| crystal | space group | functional | remark | formation energy [eV/atom] |
|---|---|---|---|---|
| MoWS2Se2 | No. 187 | r²SCAN | doubtful: it includes the strain energy of another functional's geometry | -0.81 |